crystal  space group  functional  result
AlPt2Pa  #194  r2SCAN  Pa-6d N(E_F) per eV per Pa atom 0.47; Pa-5f N(E_F) per eV per Pa atom 1.43; Pt-5d N(E_F) per eV per Pt atom 0.12; Al-3p N(E_F) per eV per Al atom 0.31
Cu3Zr3Hf2  #71  r2SCAN  Hf-5d N(E_F) per eV per Hf atom 0.79; Zr-4d N(E_F) per eV per Zr atom 1.02; Cu-3d N(E_F) per eV per Cu atom 0.15
Sr5Al6  P-6m2  r2SCAN  Sr-4d N(E_F) per eV per Sr atom 0.50; Al-3p N(E_F) per eV per Al atom 0.56
Ru5NiTa6  #71  r2SCAN  Ta-5d N(E_F) per eV per Ta atom 0.85; Ni-3d N(E_F) per eV per Ni atom 0.66; Ru-4d N(E_F) per eV per Ru atom 0.57
PdIr5W2  #38  r2SCAN  W-5d N(E_F) per eV per W atom 0.50; Ir-5d N(E_F) per eV per Ir atom 0.54; Pd-4d N(E_F) per eV per Pd atom 0.45
AuNi6La12  #204  r2SCAN  La-5d N(E_F) per eV per La atom 0.88; La-4f N(E_F) per eV per La atom 0.087; Ni-3d N(E_F) per eV per Ni atom 0.23; Au-5d N(E_F) per eV per Au atom 0.076
Al2GaZn8  #12  r2SCAN  Zn-3d N(E_F) per eV per Zn atom 0.010; Ga-4s N(E_F) per eV per Ga atom 0.075; Ga-4p N(E_F) per eV per Ga atom 0.37; Al-3p N(E_F) per eV per Al atom 0.31
CaCo2SiAs  I4mm  r2SCAN  Ca-3d N(E_F) per eV per Ca atom 0.26; Co-3d N(E_F) per eV per Co atom 0.72; Si-3p N(E_F) per eV per Si atom 0.20; As-4s N(E_F) per eV per As atom 0.019; As-4p N(E_F) per eV per As atom 0.27